Calculated properties

When NbHf2VO8 (C222) is calculated with PBE+U (remark: doubtful: it includes the strain energy of another functional's geometry), the mixing energy relative to NbHf$_3$O$_8$ and NbV$_3$O$_8$ in the C222 structure is -116.8 meV per atom.